Computed values

1. Ni2CoFe in Pmm2, +1.2% biaxial strain parallel to (100): MEAM (force field) E_strain 2.788 meV/atom, mean in-plane stress (negative in compression) 3.250 GPa
2. Ni6CoMn in Pmm2, uniaxially strained by +1% along [010]: MACE-MPA-0 (machine-learned potential) E_strain 0.802 meV/atom, uniaxial normal stress (compression negative) 2.264 GPa
3. Rb2MgCaF6 in Fm-3m, uniaxially strained by +1% along [001]: DFT-PBE E_strain 0.317 meV/atom, uniaxial normal stress (compression negative) 0.865 GPa
4. MoW in Cmmm, uniaxially strained by +1.5% along [001]: LAK (remark: doubtful) E_strain 3.969 meV/atom